Simulation summary

[HSE06 on r²SCAN geometries] a-In-Ga-O (cation ratio In:Ga = 2:1), H atom (of a hydroxyl; nearest O at 0.974 and 1.72 Å; its O has In at 2.09 Å (which has 4 O), In at 2.35 Å (7 O), In at 2.53 Å (6 O)) at interstitial H (charge -1; as a hydroxyl; nearest metals Ga at 2.3 Å, In at 2.4 Å, In at 2.5 Å, In at 2.7 Å and In at 2.8 Å) (remark: such values missed their lab check, which had only other elements; a learned potential made the glass; it may ionize in a larger cell; metals trap two of the electrons, and in HSE06 such forms are almost never as stable as charge +1): nuclear quadrupole coupling constant C_Q of ²H = 0.258 MHz, electric field gradient asymmetry parameter = 0.07
[HSE06 on r²SCAN geometries] a-Ga-Zn-O (cation ratio Ga:Zn = 5:1), H atom (neighbours Ga at 1.55 Å (which has 4 O); nearest O at 2.35 and 2.44 Å) at interstitial H (charge -1; as H on metal; nearest metals Ga at 1.6 Å, Ga at 2.3 Å, Ga at 2.6 Å, Ga at 3.0 Å and Ga at 3.2 Å) (remark: such values missed their lab check, which had only other elements; a learned potential made the glass; usually not the lowest form at this charge): nuclear quadrupole coupling constant C_Q of ²H = 0.078 MHz, electric field gradient asymmetry parameter = 0.19